Computed values

monoclinic Y4Hf2As3P3 in Cm was studied in r²SCAN, where its mean P–neighbor distance (6 nearest neighbors) equals 2.781 Å and its mean As–neighbor distance (6 nearest neighbors) equals 2.808 Å.
Within r²SCAN, Sc8AsPBi6 in Immm is found to have a mean P–neighbor distance (6 nearest neighbors) of 2.779 Å.
Sn8C4AsPSe2 in Imm2 was studied in GGA-PBEsol, where its mean P–neighbor distance (6 nearest neighbors) equals 2.733 Å.
monoclinic La12AsPS10 in C2/m was studied in r²SCAN, where its mean P–neighbor distance (6 nearest neighbors) equals 2.932 Å and its mean As–neighbor distance (6 nearest neighbors) equals 2.987 Å.